dissociation of adsorbed CH₃NC(CH₃)NCH₂ into adsorbed CH₃NC(CH₃)NCH and H on Ir(111) | harmonic transition-state theory on optB88-vdW//rev-vdW-DF2 (remark: the same calculation in rev-vdW-DF2 missed its lab check on barriers) | log10 of the forward rate constant in s⁻¹ (200 °C) 4.7 | log10 of the forward rate constant in s⁻¹ (300 °C) 6.1 | log10 of the forward rate constant in s⁻¹ (400 °C) 7.1 | log10 of the backward rate constant in s⁻¹ (300 °C, per site at unit coverages) 6.4 | log10 of the reaction probability per collision from the gas (300 °C) 0.0